First-principles data

* NiMoO4 in C2/m: r2SCAN+U mass per unit volume 4.64 g/cm^3, E_compound − E_competing phases 6 meV atom⁻¹
* Cs3NiSiO5 in P2_1: r2SCAN+U formation energy per atom -1.92 eV atom⁻¹
* Ti4PtBi2 in I4/mcm: DFT (r2SCAN) largest local moment 0.78 Bohr magnetons, net magnetization 0.32 T, abs(P(E_F)) 98 %, energy advantage of parallel spin alignment over the best alternative arrangement 16 meV per magnetic atom
* Ag5(HF2)2F8 in C2/m: DFT (r2SCAN) formation energy per atom -1.35 eV atom⁻¹
* Mn3IrC in Pm-3m, transition: Néel: r2SCAN disordered spins, mean field T_N^MFA (disordered-spin method) 453 K
* Ba2CrO2(CO3) in Pmc21: r2SCAN+U+rVV10 theoretical band-gap energy 2.67 eV
* TiBr2F in P4_2/mmc: r2SCAN+rVV10 maximum spin polarization of the current over all directions 0.0 %, maximal altermagnetic spin-splitting energy 0.00 eV, average AM spin splitting 0.000 eV, stabilization energy of the best altermagnetic state over the best non-altermagnetic state -0.3 meV per magnetic atom
* ThTaN3 in Pnma: DFT (PBE) mass per unit volume 11.42 g/cm^3, atomisation energy per atom 7.50 eV atom⁻¹